Crystal	System	Theory	Remark	Vertical level above valence band of orthorhombic Hf0.5Zr0.5O2 (charge -1 to 0) [eV]	Relaxation energy after the vertical transition (charge -1 to 0) [eV]	Mass-weighted displacement ΔQ between the charge states (0/-1) [amu^½ Å]
silicon on the hafnium site near the interface of o-Hf0.5Zr0.5O2(100) on a-SiO2	at a depth of 4.5 Å inside the orthorhombic Hf0.5Zr0.5O2, measured from interface 1, with 7 O nearest neighbours	HSE06	one site in one model; a metastable level; this method missed its lab check; includes rebonding	2.61	2.57	5.5
H interstitial defect in the vicinity of the orthorhombic Hf0.5Zr0.5O2(100)/a-Al2O3 interface	at a depth of 0.2 Å inside orthorhombic Hf0.5Zr0.5O2 measured from interface 2, with 1 O bond(s) in the +1 charge state and 1 Al bond(s) in the -1 charge state	HSE06	one site in one model; a metastable level; the H stays a proton, with its electrons on the stack's own atoms; its depth differs with its charge; this method missed its lab check; includes rebonding	0.53	1.97	11.0